With DFT-r2SCAN, we obtain for InLu3S2O4 (#1) a density of 7.463 g/cm³, a mean distance to the nearest neighbour of 2.211 Å, a lattice constant a of 6.536 Å, a lattice constant b of 6.834 Å, a lattice constant c of 7.683 Å and a mean distance from O to its 4 nearest neighbours of 2.293 Å.
Calculations on Nb substituting for V (next to 4 Pt and 10 V) in V7Pt (I4/mmm) (1 in 28) with BEEF-vdW (remark: doubtful: it includes the strain energy of another functional's geometry) yield a substitution energy of 0.12 eV.
With evGW0@r2SCAN, we obtain for FeTlF6 (#148) a computed widest gap near the Fermi level of 5.083 eV and a computed gap between filled and empty levels of 5.083 eV.
Calculations on a neutral germanium antisite on the copper site (GeCu) (4-fold site) in GaCu3Y2Ge4 (#115) (30-atom host supercell, chemical potentials taken from the elemental phases) with MACE-MPA-0 (machine-learned potential) yield a formation energy of 1.59 eV.
With DFT-HSE06, we obtain for In4NP2As (010) (#8) (10.1 Å slab) an ionization energy of 5.47 eV.
With DFT-r2SCAN, we obtain for a neutral N interstitial in CaNiRuGe2 (I-4m2) (25-atom cell, from the pure elements) a formation energy of 0.54 eV.
With DD-RSH-CAM, we obtain for a substitutional strontium impurity at the potassium site (SrK) (site 2 of 2) in HgPbK2Cl6 (#146) (substituted fraction x = 1/6) (remark: doubtful) a computed widest gap near the Fermi level of 2.017 eV.
Calculations on NiCaO3 (#167) with r2SCAN+rVV10 (remark: doubtful: it includes the strain energy of another functional's geometry) yield a formation energy of -1.88 eV/atom.